We ran MACE-MPA-0+D3(BJ) (machine-learned potential) on ordered Ga0.5Al1.5O3 [R32] (R32 order with 50% unlike pairs) and found that its volume is 8.9 Å³/atom. When RuNiAl2 [P4/mmm] (-0.8% uniaxial strain along [001]) is calculated with DFT (r2SCAN), the density of states within about 0.2 eV of the Fermi level is 0.325 states/eV per atom, the mean Fermi velocity is 5.584 10⁵ m/s, the energy relative to the unstrained cell is 0.696 meV/atom and the uniaxial stress, positive in tension is -2.364 GPa. When Ba2SiO4 [Pnma] (at 6 GPa) is calculated with r2SCAN+D3(BJ), the calculated band gap is 5.59 eV. We ran DFT (PBEsol) on Sn2SiGe3 [P3m1] and found that its volume is 26.2 Å³/atom.